Calculated properties

compound & space group & system & theory & result \\
\hline
NiPtTe10 & C2/m & -2% biaxial strain in the (001) plane & PBEsol+DMFT & maximum dynamically screened moment of a d shell in the paramagnetic state 0.102 μ_B; maximum equal-time d-shell moment 1.014 μ_B; quasi-particle mass in units of the bare band mass 1.063 \\
Co$_{5}$Ta & P$\bar{6}$2m & - & PBEsol+DMFT & maximum dynamically screened moment of a d shell in the paramagnetic state 0.425 μ_B; maximum equal-time d-shell moment 1.525 μ_B; quasi-particle mass in units of the bare band mass 1.731 \\
RhSn & Pnma & - & PBEsol+DMFT & maximum dynamically screened moment of a d shell in the paramagnetic state 0.026 μ_B; maximum equal-time d-shell moment 1.133 μ_B; quasi-particle mass in units of the bare band mass 1.068 \\
Fe4PdAl2 & R-3m & at 2 GPa & PBEsol+DMFT & maximum dynamically screened moment of a d shell in the paramagnetic state 1.959 μ_B; maximum equal-time d-shell moment 2.412 μ_B \\
MnZn12 & Im-3 & - & PBEsol+DMFT & maximum dynamically screened moment of a d shell in the paramagnetic state 2.515 μ_B; maximum equal-time d-shell moment 2.903 μ_B \\
Ag$_{2}$BaMnSe$_{4}$ & I222 & - & PBEsol+DMFT & maximum dynamically screened moment of a d shell in the paramagnetic state 3.915 μ_B; maximum equal-time d-shell moment 4.066 μ_B \\
Au$_{2}$Co$_{2}$O$_{6}$Te & C2/m & under biaxial strain of +1.5% in the (010) plane & PBEsol+DMFT & maximum dynamically screened moment of a d shell in the paramagnetic state 2.876 μ_B; maximum equal-time d-shell moment 2.901 μ_B \\
CoPd$_{2}$Rh$_{2}$ & I4/mmm & at the lattice parameters of CoPt$_{2}$Pd$_{2}$ & PBEsol+DMFT & maximum dynamically screened moment of a d shell in the paramagnetic state 1.265 μ_B; maximum equal-time d-shell moment 1.856 μ_B; quasi-particle mass in units of the bare band mass 2.074 \\
Fe4IrPd3 & P4/mmm & - & PBEsol+DMFT & maximum dynamically screened moment of a d shell in the paramagnetic state 2.819 μ_B; maximum equal-time d-shell moment 2.952 μ_B \\
Ni$_{2}$O$_{6}$ScTa & R3 & - & PBEsol+DMFT & maximum dynamically screened moment of a d shell in the paramagnetic state 1.851 μ_B; maximum equal-time d-shell moment 1.898 μ_B \\
As$_{4}$CoFe$_{4}$ & I4/m & - & PBEsol+DMFT & maximum dynamically screened moment of a d shell in the paramagnetic state 0.470 μ_B; maximum equal-time d-shell moment 1.804 μ_B; quasi-particle mass in units of the bare band mass 1.636 \\
CuF$_{6}$Si & P$\bar{3}$1c & - & PBEsol+DMFT & maximum dynamically screened moment of a d shell in the paramagnetic state 0.964 μ_B; maximum equal-time d-shell moment 0.982 μ_B \\
Hf2PdNi3Al2 & P3m1 & - & PBEsol+DMFT & maximum dynamically screened moment of a d shell in the paramagnetic state 0.045 μ_B; maximum equal-time d-shell moment 1.019 μ_B; quasi-particle mass in units of the bare band mass 1.078 \\
V$_{4}$W & R$\bar{3}$m & P = 3 GPa & PBEsol+DMFT & maximum dynamically screened moment of a d shell in the paramagnetic state 0.291 μ_B; maximum equal-time d-shell moment 1.896 μ_B; quasi-particle mass in units of the bare band mass 1.278 \\
Fe$_{2}$Si & P$\bar{3}$m1 & - & PBEsol+DMFT & maximum dynamically screened moment of a d shell in the paramagnetic state 2.300 μ_B; maximum equal-time d-shell moment 2.572 μ_B \\
O$_{6}$VW$_{2}$ & P4$_{2}$/mnm & - & PBEsol+DMFT & maximum dynamically screened moment of a d shell in the paramagnetic state 2.765 μ_B; maximum equal-time d-shell moment 2.933 μ_B \\